Computed values

Q: What does DD-r²SCAN give for P_O in monoclinic hafnium oxide (P21/c, #14) (at the O site with 4 Hf neighbors (average distance 2.20 Å), spin moment 1 μB in the +4 charge state and 0 μB in the +3 charge state) (remark: it has rearranged away from the named sites; one charge is never the lowest (negative U); such values missed their lab check)?
A: The Eem for electron capture at q = +4 (vertical, if radiative) is 3.39 eV and the E_opt (vertical), electron photoionization to the conduction band from charge +3 is 5.37 eV.